Simulation summary

HSE06 predicts that a two-dimensional structure of tin sesquioxide (R3̄, No. 148) (1L nanosheet) has a calculated smallest direct gap of 4.211 eV and a hole mass (harmonic mean over directions) of 1.169 m_e. vdW-DF2 gives the Zn₄O₃S (100) surface (I4̄2m, No. 121) (slab thickness = 7.2 Å) a calculated smallest direct gap of 0.265 eV. r2SCAN+rVV10 predicts that a two-dimensional structure of InSbGeTe₄ (R3m, No. 160) (1L nanosheet) has a calculated smallest direct gap of 0.896 eV. HISS predicts that the rubidium silver bismuth chloride (100) surface (I4/m, No. 87) (slab thickness = 14.6 Å) has a calculated smallest direct gap of 3.891 eV. HSE06 predicts that the MgCdZn₂Te₄ (112̄0) surface (R3m, No. 160) (slab thickness = 11.0 Å) has a calculated smallest direct gap of 2.510 eV. HSE06 gives the Ga₂Al₃AsSb₄ (010) surface (Cm, No. 8) (slab thickness = 6.4 Å) a calculated smallest direct gap of 0.852 eV. LDA gives the cadmium oxide (112̄0) surface (P6₃/mmc, No. 194) (slab thickness = 9.6 Å) (remark: doubtful: the gap is so narrow that the bands may be crossed or inverted) a calculated smallest direct gap of 0.571 eV. In the lab, CdO (Fm-3m) shows a smallest direct gap of 2.22 eV (polycrystal, optical, degenerate n-type, annealed at 800 C, Burstein-shifted, photocurrent spectroscopy). LDA gives a sheet of TiSn4S9Se (Cm) (2 layers) (remark: doubtful: the gap is so narrow that the bands may be crossed or inverted) a calculated smallest direct gap of 0.485 eV. HSE06 gives the (100) surface of In2GaP2Sb (I-4m2) (8.4 Å film) a calculated smallest direct gap of 1.145 eV. HSE06 predicts that the (11-20) surface of YTlSSe (P63mc) (6.0 Å film) has a calculated smallest direct gap of 2.548 eV. HSE06 predicts that the (100) surface of In2Ga3As2Sb3 (Imm2) (6.5 Å film) has a calculated smallest direct gap of 0.708 eV. HSEsol predicts that the cesium uranate (100) surface (I4/mmm, No. 139) (slab thickness = 6.6 Å) has a calculated smallest direct gap of 2.620 eV. HISS predicts that the In₂Al₂BAs₅ (112̄0) surface (R3m, No. 160) (slab thickness = 4.0 Å) has a calculated smallest direct gap of 2.371 eV. HSE06 predicts that the YCuO₃ (100) surface (Pnma, No. 62) (slab thickness = 9.3 Å) has a calculated smallest direct gap of 1.781 eV. HSE06+D3 gives a two-dimensional structure of Na₂H₆PtO₆ (P3̄, No. 147) (2 layers thick) a calculated smallest direct gap of 4.827 eV. HSE06+D3(BJ) gives a two-dimensional structure of ScTeI (P3m1, No. 156) (4 layers thick) (remark: doubtful: the gap is so narrow that the bands may be crossed or inverted) a calculated smallest direct gap of 0.666 eV.